rev-vdW-DF2 run on Al5Si (P-62m) finished: DOS within ~0.2 eV of EF = 0.468 states/eV per atom
rSCAN run on TiIr2 (Cmmm) finished: DOS within ~0.2 eV of EF = 0.562 states/eV per atom
PBEsol+SOC run on Mn2FeSi (F-43m), in the Mn2FeGe lattice (remark: doubtful) finished: DOS within ~0.2 eV of EF = 0.475 states/eV per atom, largest on-site spin moment = 2.829 μ_B, largest single-atom μ_orb (magnitude) = 0.020 μ_B
r²SCAN+rVV10 run on ZrNi5As (P4/mmm) finished: DOS within ~0.2 eV of EF = 0.464 states/eV per atom
r2SCAN run on La4Fe2Zn2BC (I4/mmm) finished: DOS within ~0.2 eV of EF = 0.722 states/eV per atom, spin polarization near EF = -8.56 %, largest on-site spin moment = 2.405 μ_B
r²SCAN+SOC run on Zr4PdAg (Cmmm), in the Zr4PdCu lattice finished: DOS within ~0.2 eV of EF = 0.530 states/eV per atom
LDA run on Ag2Cu2InSn (I4mm) finished: DOS within ~0.2 eV of EF = 0.361 states/eV per atom
r2SCAN run on Zr5Co (P4/mmm), [100], [001] shear strain component = +1.5% finished: DOS within ~0.2 eV of EF = 1.065 states/eV per atom, strain energy Es = 0.685 meV atom⁻¹, τ_shear = 0.699 GPa
r2SCAN run on InRhTe2 (R-3m) finished: DOS within ~0.2 eV of EF = 0.550 states/eV per atom, Fermi velocity averaged over the Fermi surface = 4.772 10⁵ m/s, G_Hill = 6.35 GPa, Hill-averaged Young's modulus = 17.98 GPa, elastic stiffness coefficient c11 = 48.94 GPa, elastic stiffness coefficient c12 = 26.33 GPa
HSE06 run on D022 Pd3In finished: DOS within ~0.2 eV of EF = 0.274 states/eV per atom, Fermi velocity averaged over the Fermi surface = 9.345 10⁵ m/s
HSE06 run on HfMnAu4 (C2/m) finished: DOS within ~0.2 eV of EF = 0.272 states/eV per atom, spin polarization near EF = 15.53 %, largest on-site spin moment = 4.546 μ_B
PBEsol run on LuMo5 (P4/mmm) finished: DOS within ~0.2 eV of EF = 0.744 states/eV per atom
PBEsol run on Ca2CuSi (Amm2), in the Ca2IrSi lattice finished: DOS within ~0.2 eV of EF = 0.734 states/eV per atom, Fermi velocity averaged over the Fermi surface = 3.371 10⁵ m/s, polarization-averaged intraband plasma energy = 3.462 eV, orientation-averaged ρλ product = 17.82 10⁻¹⁶ Ω m²
PBEsol run on Zr4C2TeSe (P-6m2) finished: DOS within ~0.2 eV of EF = 0.217 states/eV per atom, G_Hill = 107.5 GPa, Hill-averaged Young's modulus = 262.5 GPa, elastic stiffness coefficient c11 = 275.3 GPa, elastic stiffness coefficient c12 = 81.57 GPa, elastic stiffness coefficient c13 = 101.6 GPa
HSE06 run on HfCuAl (P-6m2) finished: DOS within ~0.2 eV of EF = 0.385 states/eV per atom, G_Hill = 76.40 GPa, Hill-averaged Young's modulus = 190.7 GPa, elastic stiffness coefficient c11 = 229.4 GPa, elastic stiffness coefficient c12 = 62.48 GPa, elastic stiffness coefficient c13 = 95.49 GPa
HSE06 run on TaIrAuNi (I-4m2) finished: DOS within ~0.2 eV of EF = 0.325 states/eV per atom, Fermi velocity averaged over the Fermi surface = 6.278 10⁵ m/s
OFR2 run on ordered Mg0.5Zn0.5Ag (Fm-3m) finished: DOS within ~0.2 eV of EF = 0.256 states/eV per atom, Fermi velocity averaged over the Fermi surface = 13.44 10⁵ m/s
r2SCAN run on Mg2Rh (P-3m1) finished: DOS within ~0.2 eV of EF = 0.425 states/eV per atom, polarization-averaged intraband plasma energy = 5.210 eV, intraband plasma frequency ωp (E ∥ ab) = 5.288 eV, ωp ∥ c = 5.050 eV, orientation-averaged ρλ product = 12.13 10⁻¹⁶ Ω m², ab-plane ρ × λ = 11.82 10⁻¹⁶ Ω m²
r2SCAN run on Lu3InS (Pm-3m), in the Sc3InS lattice finished: DOS within ~0.2 eV of EF = 0.364 states/eV per atom, polarization-averaged intraband plasma energy = 3.637 eV, orientation-averaged ρλ product = 21.15 10⁻¹⁶ Ω m²
revTPSS run on Hf2Se (dihafnium selenide) (P6_3/mmc) finished: DOS within ~0.2 eV of EF = 0.370 states/eV per atom
r2SCAN run on NiAs-type aluminium arsenide, +2% strain along the [0001] axis, no transverse cell relaxation finished: DOS within ~0.2 eV of EF = 0.190 states/eV per atom, Fermi velocity averaged over the Fermi surface = 6.385 10⁵ m/s, strain energy Es = 3.513 meV atom⁻¹, σ_uniaxial (tensile > 0) = 2.923 GPa
SOGGA11 run on CaPdGa2Ge (I4mm) finished: DOS within ~0.2 eV of EF = 0.349 states/eV per atom
SG4 run on Ca2RhCuN (P4/mmm) finished: DOS within ~0.2 eV of EF = 0.412 states/eV per atom
r²SCAN+rVV10 run on CoPtAl2 (Pmc2_1) finished: DOS within ~0.2 eV of EF = 0.528 states/eV per atom